bare RuAl(110), ordered monolayer of the phosphonic acid C4H11O3P (R-PO(OH)2 → RPO3H* + ½ H2, R = butyl), 3.99 molecules per nm², 1 per cell
functional: rev-vdW-DF2
remark: this kind of calculation missed its lab check; r2SCAN+rVV10's magnetism here may be an artefact
height of the monolayer's topmost atom above that of the uncoated surface, excluding hydrogen atoms: 6.8 angstrom